a-InGaZnO (In:Ga:Zn = 5:1:6), Zn atom (neighbours O at 1.88, 1.93, 1.98 and 2.07 Å; nearest metal Zn at 2.74 Å; 4.34 Å from the defect) at interstitial H (charge 0; as H on metal; nearest metals Zn at 1.7 Å, Zn at 2.0 Å, Zn at 2.5 Å, In at 2.6 Å and Zn at 3.0 Å) by r2SCAN meta-GGA (remark: a learned potential made the glass; the structure isn't a minimum in HSE06; this form is never the stable one in HSE06) -> net s spin on the atom (in its PAW sphere) -0.002 electrons, net p spin on the atom (in its PAW sphere) 0.004 electrons, net d spin on the atom (in its PAW sphere) 0.017 electrons
reaction Ru(chd)(CO)3* → Ru(chd)(CO)2* + CO* on Ru(0001) precovered with 3.8 NH per nm², 1.59 nm² cell, chd: 1,3-cyclohexadiene by harmonic transition-state theory on rev-vdW-DF2 (remark: this method missed its lab check on clean surfaces' barriers; may be too fast, as any rise to the separated fragments isn't counted) -> log10 of the forward rate constant in s⁻¹ (200 °C) 12.2, log10 of the forward rate constant in s⁻¹ (300 °C) 12.3, log10 of the forward rate constant in s⁻¹ (400 °C) 12.4, log10 of the reaction probability per collision from the gas (300 °C, if the layer doesn't block it) 0.0
splitting of the Si–Si bond of the SiGe model cluster SiH2(OH)-Si(SiH3)(GeH3)2 on reaction with the F⁻ anion under aqueous conditions, associative pathway, 3 additional explicit waters, etchant concentration 1 mol/L by ωB97M-V/SMD//B3LYP-D4 (remark: this method missed its lab check) -> Gibbs energy of the reactant complex relative to the separated reactants (25 °C) 22.5 kJ/mol, Gibbs energy of the first transition state relative to the separated reactants (Si-F forms, 25 °C) 42.5 kJ/mol, Gibbs energy of the first intermediate relative to the separated reactants (adduct, 25 °C) 29.3 kJ/mol, Gibbs energy of the second transition state relative to the separated reactants (Si-Si breaks, 25 °C) 48.8 kJ/mol, Gibbs energy of the second intermediate relative to the separated reactants (with the bond broken and a new group on the center, 25 °C) 13.3 kJ/mol, Gibbs energy of the third transition state relative to the separated reactants (H transfer, 25 °C) 25.0 kJ/mol
slab of AlN(0001) with NH3 on one quarter of the topmost Al atoms and NH2 on all the others, etch step *Al + *NH2 + HF(g) + H2O(g) → *Al-F + H2O(g) + NH3(g) (HF turning NH2 into NH3, with H2O as the proton's relay), 1.00 nm² supercell by HSE06-D3(BJ)//r2SCAN+rVV10 (remark: not checked against measurements; includes a rearrangement after desorption; the polar slab has an unscreened field) -> overall barrier (largest rise from any state to a later one, desorption included) 1.61 eV